Simulation summary

PET-OMat-S+D3(BJ) (machine-learned potential) run on triclinic ordered In0.5Ga0.25Al0.25N (P1), P1 order with 67% unlike pairs finished: atomic volume = 13.3 Å³ per atom
MACE-MPA-0 (machine-learned potential) run on Ce2HfO6 (I4/mmm) finished: ΔE (vs. P-3m1 phase) = 12.85 meV per atom
PBEsol run on hexagonal AuCuGa2O4 (P-6m2), at 9 GPa finished: theoretical E_gap = 0.35 eV
vdW-DF run on rhombohedral NiPd (R-3m) finished: net spin moment = 0.49 Bohr magnetons per atom
optB88-vdW run on tetragonal CaSnO2 (P4mm) finished: wavenumber of the lowest-lying optical phonon at the Brillouin zone centre (negative if imaginary) = 148.4 cm-1
GFN1-xTB (tight binding) run on rhombohedral ordered Sn0.5Ge0.25Si0.25 (R3m), at 0.5 GPa finished: atomic volume = 27.7 Å³ per atom
rev-vdW-DF2 run on tetragonal BaGeCl4 (P4/nmm) finished: volumetric mass density = 3.644 g/cm3, mean nearest-neighbour distance = 2.719 Å, a = 5.209 Å, c-axis length = 11.81 Å, mean first-shell distance at the Cl site = 3.175 Å
PBE run on RhCo3 (P-6m2) finished: atomic volume = 11.9 Å³ per atom
SevenNet-0 (machine-learned potential) run on monoclinic BaTiO2S (Pm) finished: compression modulus = 64 GPa
r2SCAN+rVV10 run on rhombohedral ScIn3O6 (R3) finished: theoretical E_gap = 2.79 eV
PBEsol run on rhombohedral PtCo3SiS2 (R-3m), at 15 GPa finished: net spin moment = 0.24 Bohr magnetons per atom
PBEsol run on As2SeTe2, isolated sheet, on the lattice of Sb2SeTe2 finished: E_vac − E_CBM = 5.21 eV